Simulation summary

compound & symmetry & system & method & remark & result \\
\hline
clean Mo(110) & - & N atom (in C6H18N3Ti; bonded to 2 C and Ti) of the adsorbed product of the step Ti(NMe2)4 → Ti(NMe2)3* + NMe2*, coverage 0.89 per nm² & r²SCAN ΔSCF on r²SCAN+rVV10 geometries & its lab check passed, but had no case like this; the product may have lower forms; the hole is probably overscreened in this small cell & core-level N 1s binding energy (from the Fermi level, calibrated to one measured line) 398.03 eV \\
RhAl & Pm-3m & (110) surface & r²SCAN+rVV10//rev-vdW-DF2 & not checked against measurements & surface energy 2.27 J/m2 \\
InGaZnO$_4$ (amorphous, quench rate = 3 K/ps) & - & O atom (bonded to 2 Ga and 1 Zn; 2.83 Å from the defect) at an O vacancy holding one H (charge -1; as H on metal; the missing O was bonded to 1 Ga and 3 Zn; nearest metals Zn at 2.0 Å, Ga at 2.0 Å, In at 2.1 Å, Zn at 2.8 Å and Ga at 2.9 Å) & LAK on r²SCAN geometries & such values missed their lab check; a learned potential made the glass; metals trap two of the electrons, and in HSE06 such forms are almost never as stable as charge +1 & quadrupole coupling C_Q of ¹⁷O 4.56 MHz \\
diamond cubic Si & - & C at an interstitial site, charge 0, C2v symmetry & HSE06 at r²SCAN's lattice & - & bond length C-Si (the shortest at the defect, 64-site cell, one k-point) 1.729 Å \\
amorphous In-Ga oxide (In:Ga = 1:2) & - & O atom (bonded to 2 In and 1 Ga; 2.68 Å from the defect) at an O vacancy holding one H (charge +1; as H on metal; the missing O was bonded to 4 In; nearest metals In at 2.1 Å, In at 2.2 Å, In at 2.3 Å, Ga at 3.3 Å and In at 3.6 Å) & r2SCAN & not checked against measurements; a learned potential made the glass; without the cell's charged background, about 0.2 eV higher per unit of positive charge; with the core hole its sign may differ & initial-state O 1s binding-energy shift (relative to its element's mean in the defect-free film) 0.04 eV; initial-state O 1s binding-energy shift (relative to the same atom without the defect) 0.03 eV \\
gaseous CHBrI2 & - & name: bromodiiodomethane & PBE0-D3(BJ)//ωB97X-D3(BJ) & - & vertical ionization energy 9.06 eV \\
Pt & Fm$\bar{3}$m, #225 & indium on the platinum sublattice at the γ$_{us}$ configuration for (111) slip by 1/6[11$\bar{2}$] & r2SCAN & - & Bader charge of In (on the site nearest the fault plane) 1.15 e; distance from In to its nearest atom (on the site nearest the fault plane) 2.789 Å; Bader charge of In (far from the fault) 1.17 e; distance from In to its nearest atom (far from the fault) 2.796 Å; relaxation volume (far from the fault) 3.4 Å³ \\
tantalum at the Σ5 (310)[001] symmetric tilt grain boundary in fcc copper & - & one solute atom per 0.81 nm² & r2SCAN & only its sign was checked against measurements & Rice-Wang change in the work of separation per solute atom (negative if embrittling) (solute left where the cleavage finds it) 1.85 eV; change in the work of separation per area (solute left where the cleavage finds it) 0.37 J/m² \\
one Cs atom on a substrate-free 1H-TaS$_2$ single layer with an isolated S vacancy in the upper atomic plane of S & - & where it lands from above, in a periodic sheet of 47 atoms & rev-vdW-DF2 & - & work function (on the atom's side) 4.58 eV \\
monoclinic HfO$_2$ & P2$_1$/c, #14 & Ni at an interstitial site, charge -1, spin 1/2, about C1 symmetry, nucleus: O with 1 Ni at 1.94 Å and 3 Hf at 2.07 to 2.15 Å, 1.94 Å from the atom with the most spin & HSE06 & this charge is never the stable one & net p spin on the atom (in its PAW sphere) 0.045 electrons \\
interstitial C near the interface of SiO$_2$ with the ±c faces of 4H-SiC & - & 0.6 Å into the amorphous SiO2 from interface 2, the C face, (000-1), of 4H-SiC against SiO2, bonded to 1 C + 2 O at charge +2, bonded to 1 C + 1 H + 1 O + 1 Si at charge -2 & TASK & one site in one model; a metastable level in HSE06; includes a wider rearrangement of the stack; the same calculation in HSE06 missed its lab check & transition level above valence band of 4H-SiC (+2/+1) 0.13 eV \\
a-Si$_2$N$_2$O (NH$_2$: 1.7 nm⁻², OH: 3.4 nm⁻², NH: 3.4 nm⁻²) & - & reaction O-H* + Si3H8 → O-SiH2(SiH3)* + SiH4, 1.18 nm² cell & r²SCAN+rVV10 & this method missed its lab check on barriers; its edge-sharing tetrahedra may be unusually reactive; one patch of a glass that a learned potential made; the slab has a lower form & activation barrier (from the adsorbed state) 1.61 eV; transition-state energy (relative to the separated reactants) 1.03 eV \\